Calculated properties

rock-salt titanium nitride [#225], (110) surface plane, 9.0 Å film by BLYP -> electronic density of states near the Fermi level (within about 0.2 eV) 0.432 states/eV per atom
antifluorite diiridium phosphide by rev-vdW-DF2 -> electronic density of states near the Fermi level (within about 0.2 eV) 0.303 states/eV per atom, mean Fermi velocity ⟨vF⟩ 9.815 10⁵ m/s
Hf2Te3S3 [Pm] by r²SCAN+D3(BJ)-ATM -> electronic density of states near the Fermi level (within about 0.2 eV) 0.153 states/eV per atom
cobalt, (0001)-oriented film, about 14 Å thick, with Ni for the outermost Co by GGA-PBE -> electronic density of states near the Fermi level (within about 0.2 eV) 1.101 states/eV per atom, electron spin polarization in an energy window around EF -71.28 %, maximum site-projected spin moment 1.667 μ_B
Ir3 Zr1, (111)-oriented film, about 9 Å thick, with Cd for the outermost Ir by SCAN -> electronic density of states near the Fermi level (within about 0.2 eV) 0.443 states/eV per atom
tetragonal Al2 Cu1 Mn1 [#123], (110) surface plane, 4.0 Å film by r²SCAN -> electronic density of states near the Fermi level (within about 0.2 eV) 0.496 states/eV per atom, electron spin polarization in an energy window around EF -56.19 %, maximum site-projected spin moment 3.507 μ_B
face-centered tetragonal indium by WC -> electronic density of states near the Fermi level (within about 0.2 eV) 0.430 states/eV per atom, mean Fermi velocity ⟨vF⟩ 15.23 10⁵ m/s
Fe2Ni3 [C2/m] by r²SCAN -> electronic density of states near the Fermi level (within about 0.2 eV) 0.763 states/eV per atom, electron spin polarization in an energy window around EF -65.51 %, maximum site-projected spin moment 2.846 μ_B
WMo [Cmmm], (010) surface, 11.3 Å film by GGA-PBE -> electronic density of states near the Fermi level (within about 0.2 eV) 0.768 states/eV per atom
1T-chromium ditelluride, free-standing 2D crystal, 1 layer by vdW-DF-C09 -> electronic density of states near the Fermi level (within about 0.2 eV) 0.613 states/eV per atom, electron spin polarization in an energy window around EF 68.68 %, maximum site-projected spin moment 2.652 μ_B
orthorhombic OsB2 [Pmmn], (100) surface, 7.2 Å film by MS2 -> electronic density of states near the Fermi level (within about 0.2 eV) 0.314 states/eV per atom
tetragonal As2 Ba1 Co2 [#139], (101) surface plane, 3.7 Å film by PW91 -> electronic density of states near the Fermi level (within about 0.2 eV) 1.019 states/eV per atom, electron spin polarization in an energy window around EF -57.18 %, maximum site-projected spin moment 0.929 μ_B
B2 MgAu [#221], (110) surface plane, 11.5 Å film by PBE+D3 -> electronic density of states near the Fermi level (within about 0.2 eV) 0.332 states/eV per atom
rhombohedral Ca2 P1 [#166], (11-20) surface plane, 18.7 Å film by GGA-PBE -> electronic density of states near the Fermi level (within about 0.2 eV) 0.532 states/eV per atom
Y2Ni2Ge [Immm], (100) surface, 8.2 Å film by GGA-PBEsol -> electronic density of states near the Fermi level (within about 0.2 eV) 0.723 states/eV per atom
4H-silver by r²SCAN+D3(BJ) -> electronic density of states near the Fermi level (within about 0.2 eV) 0.260 states/eV per atom, mean Fermi velocity ⟨vF⟩ 14.27 10⁵ m/s
BaFe2P2 [I4/mmm], (101) surface, 14.5 Å film by DFT-LDA (remark: doubtful) -> electronic density of states near the Fermi level (within about 0.2 eV) 0.736 states/eV per atom
Hf2Ta3 [C2/m], (110) surface, 8.8 Å film by GGA-PBE -> electronic density of states near the Fermi level (within about 0.2 eV) 1.316 states/eV per atom
tetragonal Ge2 Pd2 Sr1 [#139], (100) surface plane, 8.7 Å film by GGA-PBEsol -> electronic density of states near the Fermi level (within about 0.2 eV) 0.575 states/eV per atom
cubic Co1 Fe1 [#221], (110) surface plane, 4.0 Å film by r²SCAN -> electronic density of states near the Fermi level (within about 0.2 eV) 0.633 states/eV per atom, electron spin polarization in an energy window around EF -61.84 %, maximum site-projected spin moment 3.010 μ_B
monoclinic Mo5 Ti1 [#10], (100) surface plane, 8.2 Å film by GGA-PBE -> electronic density of states near the Fermi level (within about 0.2 eV) 0.931 states/eV per atom
hexagonal Al6 Lu1 Th1 [#187] by r²SCAN+D3(BJ)-ATM -> electronic density of states near the Fermi level (within about 0.2 eV) 0.207 states/eV per atom
tetragonal palladium diarsenide [#139], free-standing 2D crystal, 2 layers by rev-vdW-DF2 (remark: doubtful) -> electronic density of states near the Fermi level (within about 0.2 eV) 0.403 states/eV per atom
orthorhombic N2 Ta1 W1 [#44] by GGA-PBE -> electronic density of states near the Fermi level (within about 0.2 eV) 0.355 states/eV per atom, mean Fermi velocity ⟨vF⟩ 5.361 10⁵ m/s